Crystal, Space group, Theory, Result
trigonal SnMnTeO6, P-31c, r2SCAN+U, u_rms of O along c at 298 K 0.083 Å; O RMS displacement ⊥ c at 298 K 0.077 Å
rhombohedral SnSrB2S6, R-3, r2SCAN, u_rms of S along c at 298 K 0.171 Å; S RMS displacement ⊥ c at 298 K 0.119 Å